r²SCAN-D4/SMD//B3LYP-D4 gives the reaction Si(OH)₃-SiH₃ + HF₂⁻ (Si-Si cleavage, aqueous, Si cluster model) (6 further explicit waters, etchant at 1 mol/L, associative path) (remark: this method missed its lab check) a Gibbs free energy change for forming the intermediate adduct from the separated reactants at 25 °C of 30.0 kJ mol⁻¹.

DLPNO-CCSD(T)/CBS//B3LYP-D4 plus ωB97M-V/SMD solvation predicts that B–O scission by aqueous F⁻ in borosilicate glass modeled as the BF₂–OSi(OH)₃ cluster (3 further explicit waters, etchant at 1 mol/L, associative path) (remark: this method missed its lab check) has a Gibbs free energy change for forming the intermediate adduct from the separated reactants at 25 °C of -42.9 kJ mol⁻¹.

LC-ωPBE-D3(BJ)/SMD//B3LYP-D4 gives the aqueous cleavage of the Zn-O bond of Zn(OH)(H2O)2-OZn(OH)(H2O)2 (a cluster model of an oxide of In, Ga, Zn or Sn, such as IGZO or ITO) by H2O2 (keeping its O-O bond) (3 further explicit waters, etchant at 1 mol/L, a path on which the metal first binds the new group) (remark: this method missed its lab check; includes the metal's uptake of water; the metal may hold too few waters; forms with a further bridge, which can be much lower, were left out) a ΔG of the intermediate vs. separated reactants (bond intact, new ligand other than H2O on the metal, 25 °C) of 1.8 kJ mol⁻¹ and a free energy of the product complex with respect to the isolated reactants at 25 °C of 16.5 kJ mol⁻¹.